{"formula": "the gas-phase ion-pair formation e⁻ + AlHMeCl → AlHMe⁺ + Cl⁻ + e⁻", "xc": "B2GP-PLYP-D3(BJ)//ωB97X-D3(BJ)", "remark": "not checked against measurements", "Eth (thermochemical, 0 K) [eV]": 8.20}
{"formula": "gas-phase ion-pair formation e⁻ + GeMe2(CF3) → GeMe(CF3)⁻ + CH3⁺ + e⁻", "xc": "r2SCAN-D4//ωB97X-D3(BJ)", "remark": "not checked against measurements", "Eth (thermochemical, 0 K) [eV]": 10.67}
{"formula": "gas-phase DEA reaction RuH₂F + e⁻ → RuHF⁻ + H", "xc": "PBE0-D3(BJ)//ωB97X-D3(BJ)", "remark": "not checked against measurements; a species has a lower, rearranged form", "Eth (thermochemical, 0 K) [eV]": 0.51}
{"formula": "CH₃CF₂⁺ + CH₃ + 2e⁻ channel in electron ionization of gas-phase CH₃CF₂CH₃", "case": "parent molecule: 2,2-difluoropropane", "xc": "CCSD(T)//ωB97X-D3(BJ)", "Eth (thermochemical, 0 K) [eV]": 11.84}
{"formula": "gas-phase dissociative electron attachment e⁻ + ZnMeEt → ZnEt + CH3⁻", "xc": "ωB97M-V//ωB97X-D3(BJ)", "remark": "not checked against measurements", "Eth (thermochemical, 0 K) [eV]": 3.06}
{"formula": "gas-phase dissociative ionization e⁻ + CdMe → Cd⁺ + CH3 + 2 e⁻", "xc": "ωB97M-V//ωB97X-D3(BJ)", "remark": "not checked against measurements", "Eth (thermochemical, 0 K) [eV]": 9.26}
{"formula": "the gas-phase dissociative ionization e⁻ + Zr(NEt2) → Zr + NEt2⁺ (rearranged) + 2 e⁻", "xc": "PBE0-D3(BJ)//ωB97X-D3(BJ)", "remark": "not checked against measurements; a ground state's spin is unsure; an atom's spin-orbit lowering may be too small", "Eth (thermochemical, 0 K) [eV]": 8.63}
{"formula": "gas-phase dissociative electron attachment e⁻ + ZnCl(StBu) → ZnCl⁻ + StBu", "xc": "PBE0-D3(BJ)//ωB97X-D3(BJ)", "remark": "not checked against measurements", "Eth (thermochemical, 0 K) [eV]": 1.26}
{"formula": "reaction MnH₂(g) + e⁻ → MnH⁺(g) + H(g) + 2e⁻", "xc": "B2GP-PLYP-D3(BJ)//ωB97X-D3(BJ)", "remark": "not checked against measurements", "Eth (thermochemical, 0 K) [eV]": 9.90}
{"formula": "the gas-phase dissociative ionization e⁻ + ZrF2Cl2 → ZrFCl2 + F⁺ + 2 e⁻", "xc": "B2GP-PLYP-D3(BJ)//ωB97X-D3(BJ)", "remark": "not checked against measurements", "Eth (thermochemical, 0 K) [eV]": 23.92}
{"formula": "gas-phase DEA reaction NbF₃ + e⁻ → NbF₂⁻ + F", "xc": "ωB97M-V//ωB97X-D3(BJ)", "remark": "not checked against measurements; a ground state's spin is unsure", "Eth (thermochemical, 0 K) [eV]": 4.61}
{"formula": "gas-phase DEA channel Si(OSiH₃) + e⁻ → Si⁻ + SiH₃O", "xc": "r2SCAN-D4//ωB97X-D3(BJ)", "remark": "not checked against measurements", "Eth (thermochemical, 0 K) [eV]": 3.51}
{"formula": "electron-impact fragmentation of MnH(CO)₂ gas into the cation Mn(CO)₂⁺ and the atomic anion H⁻", "xc": "CCSD(T)//ωB97X-D3(BJ)", "remark": "not checked against measurements; a ground state's spin is unsure", "Eth (thermochemical, 0 K) [eV]": 8.31}
{"formula": "gas-phase dissociative ionization e⁻ + SiMe2(NMe2)2 → SiMe2(NMe2) + NMe2⁺ + 2 e⁻", "xc": "ωB97M-V//ωB97X-D3(BJ)", "remark": "not checked against measurements; a ground state's spin is unsure; the ion is taken intact, though it has a lower isomer", "Eth (thermochemical, 0 K) [eV]": 12.99}
{"formula": "gas-phase dissociative ionization e⁻ + RhCp(C2H4)(CO) → RhCp(C2H4) + CO⁺ + 2 e⁻", "xc": "r2SCAN-D4//ωB97X-D3(BJ)", "remark": "not checked against measurements", "Eth (thermochemical, 0 K) [eV]": 16.27}
{"formula": "the gas-phase dissociative electron attachment e⁻ + NbS → Nb⁻ + S", "xc": "ωB97M-V//ωB97X-D3(BJ)", "remark": "not checked against measurements; an atom's spin-orbit lowering may be too small", "Eth (thermochemical, 0 K) [eV]": 4.47}
{"formula": "the gas-phase ion-pair formation e⁻ + C2F5CH=CH2 → CH2CHCF2CF2⁺ + F⁻ + e⁻", "case": "parent molecule: 3,3,4,4,4-pentafluoro-1-butene", "xc": "PBE0-D3(BJ)//ωB97X-D3(BJ)", "remark": "not checked against measurements", "Eth (thermochemical, 0 K) [eV]": 10.28}
{"formula": "gas-phase DEA reaction MgBr(NH₂) + e⁻ → Mg(NH₂)⁻ + Br", "xc": "ωB97M-V//ωB97X-D3(BJ)", "remark": "not checked against measurements", "Eth (thermochemical, 0 K) [eV]": 3.17}
{"formula": "gas-phase dissociative ionization e⁻ + SnH2Et → SnH2⁺ (as loosely held pieces) + C2H5 + 2 e⁻", "xc": "r2SCAN-D4//ωB97X-D3(BJ)", "remark": "not checked against measurements", "Eth (thermochemical, 0 K) [eV]": 9.32}
{"formula": "dissociative electron attachment to gas-phase TaH₂Cl₃ yielding H⁻ and TaHCl₃", "xc": "CCSD(T)//ωB97X-D3(BJ)", "remark": "not checked against measurements", "Eth (thermochemical, 0 K) [eV]": 1.85}
{"formula": "the gas-phase ion-pair formation e⁻ + i-C3F7OCH3 → (CF3)2CFOCH2⁺ + H⁻ + e⁻", "case": "parent molecule: heptafluoroisopropyl methyl ether", "xc": "PBE0-D3(BJ)//ωB97X-D3(BJ)", "remark": "not checked against measurements", "Eth (thermochemical, 0 K) [eV]": 11.52}
{"formula": "negative-ion formation pathway P(NH₂) + e⁻ → NH₂⁻ + P in the gas phase", "xc": "PBE0-D3(BJ)//ωB97X-D3(BJ)", "remark": "not checked against measurements; a ground state's spin is unsure", "Eth (thermochemical, 0 K) [eV]": 2.65}
{"formula": "gas-phase DEA reaction TaHF₃ + e⁻ → TaF₃⁻ + H", "xc": "PBE0-D3(BJ)//ωB97X-D3(BJ)", "remark": "not checked against measurements", "Eth (thermochemical, 0 K) [eV]": 1.88}
{"formula": "gas-phase DEA channel Sn(SiH₃) + e⁻ → Sn⁻ + SiH₃", "xc": "CCSD(T)//ωB97X-D3(BJ)", "remark": "not checked against measurements", "Eth (thermochemical, 0 K) [eV]": 0.88}
{"formula": "the gas-phase ion-pair formation e⁻ + Hf(NMe2)3(NEtMe) → Hf(NMe2)3⁺ + NEtMe⁻ + e⁻", "xc": "ωB97M-V//ωB97X-D3(BJ)", "remark": "not checked against measurements", "Eth (thermochemical, 0 K) [eV]": 8.84}
{"formula": "gas-phase DEA reaction e⁻ + AlCl → Al + Cl⁻", "xc": "CCSD(T)//ωB97X-D3(BJ)", "remark": "not checked against measurements", "Eth (thermochemical, 0 K) [eV]": 1.65}
{"formula": "gas-phase DEA reaction Si₂Cl₆ + e⁻ → Si(SiCl₃)Cl₂⁻ + Cl", "xc": "PBE0-D3(BJ)//ωB97X-D3(BJ)", "remark": "not checked against measurements", "Eth (thermochemical, 0 K) [eV]": 1.48}
{"formula": "the gas-phase dissociative ionization e⁻ + AuF → Au⁺ + F + 2 e⁻", "xc": "ωB97M-V//ωB97X-D3(BJ)", "remark": "not checked against measurements", "Eth (thermochemical, 0 K) [eV]": 11.98}
{"formula": "the gas-phase dissociative ionization e⁻ + Si2H5Cl → SiH2Cl⁺ + SiH3 + 2 e⁻", "case": "parent molecule: chlorodisilane", "xc": "B2GP-PLYP-D3(BJ)//ωB97X-D3(BJ)", "remark": "not checked against measurements", "Eth (thermochemical, 0 K) [eV]": 11.02}
{"formula": "the gas-phase ion-pair formation e⁻ + GaH3(CO) → GaH3⁻ + CO⁺ + e⁻", "xc": "ωB97M-V//ωB97X-D3(BJ)", "remark": "not checked against measurements", "Eth (thermochemical, 0 K) [eV]": 14.24}
{"formula": "the gas-phase dissociative ionization e⁻ + GaCl2(AsH3) → GaCl(AsH3) + Cl⁺ + 2 e⁻", "xc": "PBE0-D3(BJ)//ωB97X-D3(BJ)", "remark": "not checked against measurements", "Eth (thermochemical, 0 K) [eV]": 15.33}
{"formula": "gas-phase dissociative ionization e⁻ + SnH2(OMe) → SnH(OMe)⁺ + H + 2 e⁻", "xc": "B2GP-PLYP-D3(BJ)//ωB97X-D3(BJ)", "remark": "not checked against measurements", "Eth (thermochemical, 0 K) [eV]": 9.90}